{"compound": "MnNi6Zn", "space_group": "P-6m2", "system": "neutral Mn-on-Ni antisite (site 1 of 2), 24-atom cell, from the pure elements", "method": "HSE06", "remark": "doubtful: it includes the strain energy of another functional's geometry", "E_f [eV]": 0.30}
{"compound": "La3Zn2Sn2", "space_group": "Immm", "system": "neutral Sn interstitial, 35-atom cell, from the pure elements", "method": "r2SCAN", "remark": "doubtful: a label or description may not fit the structure that was computed", "E_f [eV]": 0.05}
{"compound": "TaMo3SSe7", "space_group": "P3m1", "system": "neutral point defect S(i), supercell size: 36 atoms, reference: pure elements", "method": "rev-vdW-DF2", "E_f [eV]": 1.34}
{"compound": "SrCo2Ga3", "space_group": "Cmcm", "system": "neutral point defect Co(i), supercell size: 24 atoms, reference: pure elements", "method": "PBEsol", "E_f [eV]": 2.37}
{"compound": "CdZnGeO4", "space_group": "Cmcm", "system": "neutral point defect v(O) (4-fold site), supercell size: 28 atoms, reference: pure elements", "method": "r2SCAN+D3(BJ)", "E_f [eV]": 3.93}
{"compound": "LiLa2SbO6", "space_group": "P2_1/c", "system": "neutral point defect v(La), supercell size: 40 atoms, reference: pure elements", "method": "SevenNet-0 (machine-learned potential)", "E_f [eV]": 12.01}
{"compound": "Zn2TiO4", "space_group": "Fd-3m", "system": "neutral point defect v(Ti), supercell size: 28 atoms, reference: pure elements", "method": "MS-B86bl", "remark": "doubtful: it includes the strain energy of another functional's geometry", "E_f [eV]": 13.11}
{"compound": "Y4Pd3Cu", "space_group": "Pmm2", "system": "neutral point defect v(Y) (next to 1 Cu and 6 Pd), supercell size: 32 atoms, reference: pure elements", "method": "r2SCAN+D3(BJ)", "E_f [eV]": 3.42}
{"compound": "ordered AlAs0.4Sb0.6", "space_group": "R3m", "system": "neutral point defect v(Al) (site 5 of 5), supercell size: 40 atoms, reference: pure elements", "method": "r2SCAN", "remark": "doubtful", "E_f [eV]": 2.88}
{"compound": "BeGaAlTe4", "space_group": "I-4", "system": "neutral point defect v(Te), supercell size: 35 atoms, reference: pure elements", "method": "HSE06", "E_f [eV]": 2.56}
{"compound": "Sr2Pd3AsP2", "space_group": "Immm", "system": "neutral Sr vacancy (next to 4 As, 2 P and 8 Pd), 32-atom cell, from the pure elements", "method": "PBEsol", "E_f [eV]": 3.97}
{"compound": "Pd7Cu2", "space_group": "P-31m", "system": "neutral Pd vacancy (next to 6 Cu and 6 Pd), 27-atom cell, Pd-rich", "method": "HSE06", "remark": "doubtful: it includes the strain energy of another functional's geometry", "E_f [eV]": 1.43}
{"compound": "Ti5TaAl6", "space_group": "Cmmm", "system": "neutral point defect Al(Ti) (next to 8 Al, 1 Ta and 3 Ti), supercell size: 36 atoms, reference: pure elements", "method": "optB88-vdW", "remark": "doubtful: it includes the strain energy of another functional's geometry", "E_f [eV]": 0.28}
{"compound": "Y5AgZn2", "space_group": "Fmmm", "system": "neutral point defect Zn(Ag), supercell size: 32 atoms, reference: pure elements", "method": "BEEF-vdW", "remark": "doubtful: it includes the strain energy of another functional's geometry", "E_f [eV]": -0.14}
{"compound": "Ti2MnFeRh2Al2", "space_group": "P-4m2", "system": "neutral Rh vacancy (site 1 of 2), 32-atom cell, from the pure elements", "method": "SevenNet-0 (machine-learned potential)", "E_f [eV]": 2.37}
{"compound": "Ni4CuIn", "space_group": "F-43m", "system": "neutral H interstitial, 24-atom cell, from the pure elements", "method": "BLYP", "remark": "not the ground state; doubtful: it includes the strain energy of another functional's geometry", "E_f [eV]": 0.43}